First-principles data

Compound & System & Functional & Remark & Result \\
\hline
clean (100) surface of TiN & surface Ti atom (bonded to 5 N, and to N of the adsorbate; 0.1 Å above the adsorbate-free surface's top heavy atom; one of 4 alike) beside the adsorbed product of the step Hf(NMe2)3* → Hf(NMe2)2* + NMe2* (earlier: Hf(NMe2)4 dissociates at its bond to NMe2), surface coverage 0.86 nm⁻² & PBEsol ΔSCF on r²SCAN+rVV10 geometries & its lab check passed, but had no case like this; the program warned about the relaxation's electronic state; its calibration, in a metal, may not carry over; the product may have lower forms & Ti 2p3/2 core-level binding energy relative to EF (calibrated against one experimental peak) 454.85 eV \\
anatase TiO2(001) hydroxylated to 4.7 terminal OH groups/nm² & surface Ti atom (bonded to 5 O, and to F of the adsorbate; 1.6 Å below the adsorbate-free surface's top heavy atom; one of 3 alike) beside intact adsorbed HfF4, surface coverage 0.78 nm⁻² & PBEsol ΔSCF on r²SCAN+rVV10 geometries & its lab check passed, but had no case like this; the real surface's full reconstruction is left out; its calibration, in a metal, may not carry over; less sure for a transition metal in a compound & Ti 2p3/2 binding energy (referenced to the vacuum level of the adsorbate-free surface, calibrated to one measured line) 463.06 eV \\
O-enriched TiN(001)/monoclinic HfO2(010)/TiN(001) heterostructure (O excess of 7.5 nm⁻²) & Ti atom (bonded to 1 O at 1.81 Å and 5 N at 2.04 to 2.21 Å; 2.7 Å from the defect's centre; in the electrode's outer plane) at H on O's site (2.0 Å into the monoclinic HfO2(010) from the electrode's outer plane) in a stack & r²SCAN ΔSCF & atoms' shifts narrowly missed their lab check; one small model of the interface; includes a wider rearrangement of the stack; atoms move off their sites & Ti 2p3/2 BE (vs. EF, calibrated to one measured line) 455.83 eV; shift in the titanium 2p binding energy from its average in the interior of the electrode in the structure without the defect 0.69 eV \\